Calculated properties

* AlInAs2 (P4/mmm): PBEsol E_f 0.1 eV atom⁻¹